aqueous cleavage of the Si-Cl bond of Si(OSiH3)3-Cl (a cluster model of SiO2 with leftover Cl) by water (helped by HF), with 3 extra explicit water molecules and 1 M etchant, via an associative route by PBE0-D3(BJ)/SMD//B3LYP-D4 (remark: this method missed its lab check) -> activation free energy at 25 °C (largest rise from the reactants or any earlier minimum) 62.6 kJ/mol, log10 of the Eyring rate constant per bond (s⁻¹) at 25 °C and 1 M etchant 1.8
the aqueous cleavage of the Sc-O bond of Sc(OH)F(H2O)-OSc(OH)2(H2O) (a cluster model of Sc2O3) by HF2⁻, 3 further explicit waters, etchant at 1 mol/L, a path on which the metal first binds the new group by r2SCAN-D4/SMD//B3LYP-D4 (remark: this method missed its lab check; the metal has fewer neighbors than in many solids, so may react far more easily than its film; the metal may hold too few waters; ωB97M-V's barriers on metals are below measured ones; forms with a further bridge, which can be much lower, were left out) -> activation free energy at 25 °C (largest rise from the reactants or any earlier minimum) 47.0 kJ/mol, log10 of the Eyring rate constant per bond (s⁻¹) at 25 °C and 1 M etchant 4.6
aqueous cleavage of the Si-Si bond of SiH2(OH)-SiH2PH2 (a cluster model of phosphorus-doped silicon) by water, direct pathway with no adduct intermediate, in pure water, 3 extra water molecules treated explicitly by ωB97M-V/C-PCM//B3LYP-D4 (remark: this method missed its lab check) -> activation free energy at 25 °C (largest rise from the reactants or any earlier minimum) 112.0 kJ/mol, log10 k (Eyring, per bond, k in s⁻¹, 25 °C, pure water) -6.8
the aqueous cleavage of the Si-N bond of Si(NH2)3-N(SiH3)2 (a cluster model of silicon nitride) by HF with H3PO4, 3 further explicit waters, etchant at 1 mol/L, its parts already together, associative path by r2SCAN-D4/SMD//B3LYP-D4 (remark: this method missed its lab check; probably overstates the barrier, as another protonated group would leave first; ωB97M-V's Si-N barriers are far below those from measured etch rates) -> Δ‡G at 25 °C (greatest increase from the reactants or any preceding local minimum, counting those off the path) 122.0 kJ/mol, log10(k_Eyring/s⁻¹) per bond at 25 °C with 1 mol/L pre-associated etchant -8.6
Si–Si bond rupture in aqueous medium with F⁻ as the etching species (silicon represented by the cluster Si(SiH₃)₂(OH)–SiH₃), 1 further explicit water, etchant at 1 mol/L, associative path by DLPNO-CCSD(T)/CBS//B3LYP-D4 plus ωB97M-V/SMD solvation (remark: this method missed its lab check; B3LYP-D4 and ωB97M-V disagree, so the saddle may be misplaced; with so few waters the separated reactants lie too high, so the etchant seems too reactive) -> activation free energy at 25 °C (largest rise from the reactants or any earlier minimum) 39.6 kJ/mol, log10 of the Eyring rate constant per bond (s⁻¹) at 25 °C and 1 M etchant 5.9
hydrolytic cleavage of Ge–H by liquid water in the Ge(SiH₃)F₂–H cluster representing SiGe, 3 additional explicit water molecules, pure water, direct pathway without an adduct, not the lowest path found by ωB97M-V/SMD//B3LYP-D4 (remark: this method missed its lab check; ωB97M-V's barriers for Ge and SiGe are far above those from measured etch rates) -> activation free energy at 25 °C (largest rise from the reactants or any earlier minimum) 124.8 kJ/mol
hydrolytic Si–F bond cleavage by aqueous acid (H₃O⁺) in the SiH(SiH₃)₂–F cluster model of halogen-etched Si, plus 3 explicit H2O, etchant conc. 1 M, proceeding directly with no adduct on a path other than the lowest found by ωB97M-V/C-PCM//B3LYP-D4 (remark: this method missed its lab check; rough, as a constrained structure stands in for a saddle; probably too high, as the hydronium must stay beside the bond) -> activation free energy at 25 °C (largest rise from the reactants or any earlier minimum) 103.2 kJ/mol
SnO₂ etching in water (cluster Sn(OH)₃-OSn(OH)₃, Sn-O bond broken by 2 HF), 3 additional H2O treated explicitly, pre-associated etchant at 1 mol dm⁻³, initial addition of the new group to the metal as an alternative to the lowest route found by ωB97M-V/SMD//B3LYP-D4 (remark: this method missed its lab check; the metal has fewer neighbors than in many solids, so may react far more easily than its film; the metal may hold too few waters; ωB97M-V's barriers on metals are below measured ones; forms with a further bridge, which can be much lower, were left out) -> activation free energy at 25 °C (largest rise from the reactants or any earlier minimum) 67.8 kJ/mol
aqueous-phase scission of the indium–nitrogen bond in In(OH)₂(H₂O)-NH₂ (a molecular model for InN) by HCl, with 3 extra waters treated explicitly, 1 mol L⁻¹ preassembled etchant, metal first coordinates the incoming group by r2SCAN-D4/SMD//B3LYP-D4 (remark: this method missed its lab check; the metal has fewer neighbors than in many solids, so may react far more easily than its film; the metal may hold too few waters; ωB97M-V's barriers on metals are below measured ones) -> activation free energy at 25 °C (largest rise from the reactants or any earlier minimum) 47.4 kJ/mol, log10(k_Eyring/s⁻¹) per bond at 25 °C with 1 mol/L pre-associated etchant 4.5
aqueous cleavage of the Si-O bond of Si(OH)-O at a corner of the cage Si4O6, whose other corners bear H (a cluster model of SiO2) by HF, with 3 extra explicit water molecules and 1 M etchant, via an associative route by r2SCAN-D4/SMD//B3LYP-D4 (remark: this method missed its lab check) -> activation free energy at 25 °C (largest rise from the reactants or any earlier minimum) 38.5 kJ/mol, log10 of the Eyring rate constant per bond (s⁻¹) at 25 °C and 1 M etchant 6.0
etch reaction of Si(SiH₃)₂(OH)-SiH₃ with NH₄⁺/F⁻ (silicon cluster model, Si-Si bond breaking, aqueous), 3 extra explicit H2O, [preassociated etchant] = 1 M, associative mechanism by LC-ωPBE-D3(BJ)/SMD//B3LYP-D4 (remark: this method missed its lab check) -> activation free energy at 25 °C (largest rise from the reactants or any earlier minimum) 87.9 kJ/mol, log10(k_Eyring/s⁻¹) per bond at 25 °C with 1 mol/L pre-associated etchant -2.6
aqueous-phase H₃PO₄ attack that cleaves the Hf–O bond of the Hf-silicate model cluster Hf(OH)₃-OSi(OH)₃, 1 M etchant, 3 extra explicit solvent waters, competing path to the lowest found, bond from metal to incoming group forms first by ωB97M-V/C-PCM//B3LYP-D4 (remark: this method missed its lab check; the metal has fewer neighbors than in many solids, so may react far more easily than its film; the metal may hold too few waters; ωB97M-V's barriers on metals are below measured ones; forms with a further bridge, which can be much lower, were left out) -> activation free energy at 25 °C (largest rise from the reactants or any earlier minimum) 74.0 kJ/mol